Simulation summary

With PBEsol on HSE06 geometries, we obtain for W_Si in elemental silicon (Si) (charge 0, spin 1, about Td symmetry, nucleus: W with 4 Si at 2.44 to 2.45 Å, part of the defect and with the most spin) (remark: transition-metal guests' couplings missed their lab check; the orbital term is left out, and may be large; the isotropic part lacks core polarization) an axial ¹⁸³W hyperfine coupling b (A∥ = a + 2b) of 0.00 MHz. Calculations on interstitial W in monoclinic HfO2 [P21/c] (charge -1, spin 1/2, about C1 symmetry, nucleus: W with 5 O at 2.11 to 2.28 Å and 2 Hf at 2.55 to 2.58 Å, part of the defect and with the most spin) with HSE06 hybrid DFT (remark: transition-metal guests' couplings missed their lab check; the orbital term is left out, and may be large; the isotropic part lacks core polarization; in a test radical the isotropic part was over 25% off the all-electron value) yield an axial ¹⁸³W hyperfine coupling b (A∥ = a + 2b) of -23.1 MHz. With DD-PBE0 on HSE06 geometries, we obtain for W_i in 4H-carborundum [P6_3mc] (4H polytype, charge +3, spin 1/2, about Cs symmetry, nucleus: W with 6 C at 1.98 to 2.48 Å and 5 Si at 2.25 to 2.50 Å, part of the defect and with the most spin) (remark: transition-metal guests' couplings missed their lab check; the orbital term is left out, and may be large; the isotropic part lacks core polarization) an axial ¹⁸³W hyperfine coupling b (A∥ = a + 2b) of -16.4 MHz.